Formula, Symmetry, Functional, Remark, Volume [Å³ per atom]
La₄Fe₄AlGa, No. 5, hybrid DFT (HSE06), doubtful, 23.7